DFT results

According to r²SCAN+rVV10, K₃At₂Cl in No. 164 has a m_e* (∥ ab) of 0.33 m₀ and an electron effective mass along the c axis of 0.31 m₀.
At the r2SCAN level, the Cr-Zn-Ga compound Cr₂Zn₉Ga₃ in No. 164 shows a ħω_p of 3.01 eV, an rms electron group velocity at E_F of 3.39 ×10⁵ m/s, a ρ_0 × λ of 21.0 ×10⁻¹⁶ Ω m², a plasma frequency along the direction where it is lowest of 2.32 eV, a Drude plasma energy (maximum over directions) of 3.30 eV and a product of resistivity and electron mean free path along the most favourable axis of 18.8 ×10⁻¹⁶ Ω m².
At the r²SCAN+U level, BaCoPuO6 in P-31c shows an electron density-of-states effective mass of 13 m₀, an effective conduction band density of states (300 K) of 1.2e+21 cm^-3, a separation between the lowest conduction band and the next one of the same spin of 0.00 eV, an absolute energy difference between the majority- and minority-spin conduction band edges of 0.18 eV, a m_h* of 2.4 m₀ and a DOS effective mass m*_DOS (holes) of 3.2 m₀.
At the r²SCAN+rVV10 level, PbGeS₃ in No. 14 shows an energy above the ground-state hull of 0.0 meV/atom, a crystal binding energy relative to isolated atoms of 3.82 eV atom⁻¹, a density ρ of 5.02 g/cm³ and a spin-orbit-corrected formation energy per atom of -0.496 eV atom⁻¹. In experiments on it, the density is 5.05 g/cm³ (monoclinic).